Computed values

Q: What does HSE06 give for interstitial H near the SiO2/Si0.5Ge0.5(001) interface, with the Si0.5Ge0.5 strained to Si (d = 0.6 Å from interface 1 into a-SiO2, bonding: 1 Si (q = +1), 1 Si (q = -1)) (remark: one site in one model; shallow levels aren't counted; includes a wider rearrangement of the stack; its rebonding leaves an atom further out short of a bond)?
A: The equilibrium charge state with EF = E_VBM of Si0.5Ge0.5 is 1 e and the stable defect charge state at EF = EC of Si0.5Ge0.5 is -1 e.